Formula, Case, Theory, Remark, Result
O vacancy with added N near the amorphous SiO₂/amorphous InGaZnO₄ interface (model 2), "z = 1.2 Å into amorphous InGaZnO₄, with z = 0 at interface 1", HSE06 hybrid DFT, one site in one model; one charge is only metastable; the glass itself may hold the carrier; this method missed its lab check, transition level above valence band of amorphous InGaZnO4 (0/-1) 2.78 eV
oxygen vacancy near the a-Al₂O₃/a-InGaZnO₄ interface, "interface 2, depth 2.5 Å into a-InGaZnO₄, CN(Ga) = 1, CN(In) = 2, CN(Zn) = 1", r2SCAN meta-GGA, one site in one model; one charge is only metastable; the glass itself may hold the carrier; a nearby site is lower; a lower state of another sort isn't counted; a lower structure may be missing; the same calculation in HSE06 missed its lab check, transition level above valence band of amorphous InGaZnO4 (+2/+1) 2.25 eV